Simulation summary

Task: estimate the AM05 result for AuScBa in P4/nmm.
Answer: N(E) within ~0.2 eV of E_F 1.499 states/eV per atom

Q: What does PBEsol give for Pt₄Rh₃Cr₂ (100) in C2/m (8.1 Å film) (remark: not the ground state)?
A: The N(E) within ~0.2 eV of E_F is 1.301 states/eV per atom, the near-E_F spin polarization is 33.60 % and the maximum atom-resolved spin moment is 2.646 μB.

Task: estimate the HSE06 result for B20 AlPd (110) (13.7 Å film).
Answer: N(E) within ~0.2 eV of E_F 0.285 states/eV per atom

Q: What does PBEsol give for a (110) film of Y5RuCu4 (about 7 Å thick, with Pd for the outermost Cu)?
A: The N(E) within ~0.2 eV of E_F is 0.719 states/eV per atom.

Task: estimate the PBEsol result for Sc₂AsSb (110) in P4/mmm (14.0 Å film).
Answer: N(E) within ~0.2 eV of E_F 0.144 states/eV per atom

Q: What does r2SCAN give for Rh₂CsAs₂ (101) in I4/mmm (3.8 Å film) (remark: doubtful)?
A: The N(E) within ~0.2 eV of E_F is 0.959 states/eV per atom.

Q: What does HSE06 give for Ag₂Au in Immm?
A: The N(E) within ~0.2 eV of E_F is 0.217 states/eV per atom and the average v_F is 14.27 10⁵ m/s.

Task: estimate the HSE06 result for SnCuBa in C2/m.
Answer: N(E) within ~0.2 eV of E_F 0.480 states/eV per atom

Task: estimate the PBEsol result for a (001)-oriented film of Mn₆MoTi₅ (about 12 Å thick ({110} on the underlying cubic axes), with Hf for the outermost Ti).
Answer: N(E) within ~0.2 eV of E_F 0.944 states/eV per atom, near-E_F spin polarization -31.83 % and maximum atom-resolved spin moment 1.610 μB

Task: estimate the AM05 result for BiAuPd₄Mg₂ (112̄0) in R3̄m (6.8 Å film).
Answer: N(E) within ~0.2 eV of E_F 0.545 states/eV per atom

Q: What does rMS-RPBEl give for GaCuPdCa in R3m?
A: The N(E) within ~0.2 eV of E_F is 0.455 states/eV per atom and the average v_F is 7.355 10⁵ m/s.

Q: What does r2SCAN give for NiWSi (001) in Pnma (6.9 Å film)?
A: The N(E) within ~0.2 eV of E_F is 0.506 states/eV per atom.

Q: What does mBEEF give for TiZrGe (101̄0) in P6̄2m (18.3 Å film)?
A: The N(E) within ~0.2 eV of E_F is 0.802 states/eV per atom.

Q: What does HSE06 give for the (001) surface of VB3 in C2/m (16.5 Å film)?
A: The N(E) within ~0.2 eV of E_F is 0.280 states/eV per atom.

Q: What does HISS give for Sn₂Ni₃Zr₂ (112̄0) in R3m (4.3 Å film)?
A: The N(E) within ~0.2 eV of E_F is 0.732 states/eV per atom.

Q: What does r2SCAN give for AuPd₃ (100) in I4/mmm (5.9 Å film)?
A: The N(E) within ~0.2 eV of E_F is 1.657 states/eV per atom.

Task: estimate the HSE06 result for AlY₃ (111) in Pm3̄m (10.9 Å film).
Answer: N(E) within ~0.2 eV of E_F 0.938 states/eV per atom

Q: What does LDA give for PtCa₂P (010) in Amm2 (4.3 Å film)?
A: The N(E) within ~0.2 eV of E_F is 0.645 states/eV per atom.

Q: What does r2SCAN give for CoFe₂ (112̄0) in P6̄m2 (6.1 Å film) (remark: doubtful)?
A: The N(E) within ~0.2 eV of E_F is 0.625 states/eV per atom, the near-E_F spin polarization is -39.64 % and the maximum atom-resolved spin moment is 3.233 μB.

Q: What does PBEsol give for a (100)-oriented film of Ta₂Zr₃C₅ (about 14 Å thick ({211} on the underlying cubic axes), with Mo for the outermost Ta)?
A: The N(E) within ~0.2 eV of E_F is 0.351 states/eV per atom.

Task: estimate the rVV10 result for Al₃PtCo₂Zr₃ (101̄0) in P6̄2m (18.0 Å film).
Answer: N(E) within ~0.2 eV of E_F 0.733 states/eV per atom

Q: What does r2SCAN+SOC give for the (311) face of platinum digermanide (PtGe₂) in Fm3̄m (9.0 Å film)?
A: The N(E) within ~0.2 eV of E_F is 0.367 states/eV per atom.

Task: estimate the r2SCAN+D3(BJ) result for SnPd₂Ca in Pmmn.
Answer: N(E) within ~0.2 eV of E_F 0.381 states/eV per atom

Q: What does PBEsol give for the (110) surface of Mn5Co2 in C2/c (7.9 Å film) (remark: doubtful)?
A: The N(E) within ~0.2 eV of E_F is 1.194 states/eV per atom, the near-E_F spin polarization is 9.82 % and the maximum atom-resolved spin moment is 3.127 μB.